Calculated properties

formula & system & functional & signed vertical distance of N above the clean slab's top atoms [angstrom] & minimum N–Al interatomic distance [angstrom] & minimum N–Ta interatomic distance [angstrom] & distance d_N–N to the nearest neighbouring N of the overlayer [angstrom] & N Bader charge [e] \\
\hline
N at a subsurface interstitial site of Al-terminated Al$_{3}$Ta(110) & the most weakly bound atom of an adsorbed layer of 4.3 N atoms/nm² (3 per cell), with the others left on the surface, most stable site 2.15 to 5 Å deep & rev-vdW-DF2 & -3.85 & 1.97 & 2.10 & 5.19 & -2.52 \\